Calculations on Pt substituting for Cu in Na3CuO2 (space group R-3c) (1 in 4) with PBEsol+U yield a net spin moment of the cell of 1 μB and a largest spin moment on one atom of 0.527 μB.

Calculations on the (0001) surface of RuCo2 (space group P-3m1) (6.1 Å film) with LDA (remark: not the ground state) yield a work function of 5.29 eV.